1. niobium(IV) selenide (P6_3/mmc), Re_Nb (site 1 of 2), 1 in every 12 substituted: HISS (remark: doubtful: a reported test of magnetic order or of stability may not show what is said of it) mean density of states in a window of roughly ±0.4 eV centred on EF 0.447 states/eV per atom
2. AgNiO2 (C2/c), (001) surface, 5.0 Å film: HSE12 (remark: doubtful: this k-mesh is coarse for a metal) E_vac − E_CBM 4.90 eV